| Compound | Space group | Method | Mean density of states in a window of roughly ±0.4 eV centred on EF [states/eV per atom] |
|---|---|---|---|
| HfZrN₂ | Pmmn | PBEsol | 0.250 |